Calculated properties

crystal  space group  case  theory  electronic density of states near the Fermi level (within about 0.2 eV) [states/eV per atom]
IrCoRhAl4  Amm2, No. 38  (001) in-plane biaxial strain of +2%  LDA  0.472